Calculated properties

We ran r2SCAN+U+rVV10 on CrCl3·6H2O (R-3c) and found that its zz component of the Cr electric-field-gradient tensor in its principal axis system is -0.64 ×10²¹ V/m², its quadrupole asymmetry parameter for chromium is 0.00, its absolute value of eQV_zz/h at the chromium nucleus is 2.32 MHz, its highest pure quadrupole resonance frequency of chromium is 1.16 MHz, its zz component of the O electric-field-gradient tensor in its principal axis system is -14.6 ×10²¹ V/m² and its quadrupole asymmetry parameter for oxygen is 0.47.
When TaWTe4 (Cm) is calculated with r2SCAN+rVV10, the mean Ta Bader volume is 15.0 Å3, the mean W Bader volume is 17.0 Å3 and the mean Te Bader volume is 31.2 Å3.
We ran r2SCAN+rVV10 on triclinic C2H9N4O5P (P-1, #2) and found that its enthalpy of formation is -0.92 eV/atom.
We ran r2SCAN on hexagonal YZn5 (P6/mmm, #191) and found that its real part of the dielectric function at 633 nm is -9.8 and its imaginary part of the dielectric constant at a wavelength of 633 nm is 16.
When ZrTi3Pd12 (P4/mmm) is calculated with r2SCAN, the mean Zr Bader volume is 12.3 Å3, the mean Ti Bader volume is 9.7 Å3 and the mean Pd Bader volume is 16.6 Å3.
We ran r2SCAN on monoclinic Ca5Si2N6 (C2/c, #15) and found that its splitting of the top two valence bands is 0.11 eV.
We ran r2SCAN on monoclinic Zr2TiNi4P4 (Pm, #6) and found that its zz component of the Ti electric-field-gradient tensor in its principal axis system is 1.32 ×10²¹ V/m², its quadrupole asymmetry parameter for titanium is 0.75, its absolute value of eQV_zz/h at the titanium nucleus is 7.86 MHz and its highest pure quadrupole resonance frequency of titanium is 1.58 MHz.
When the 193Ir Mössbauer spectrum of IrPd2In4 (I4/mmm) is calculated with r2SCAN, the δ(Ir) relative to metallic Ir is -1.53 mm/s.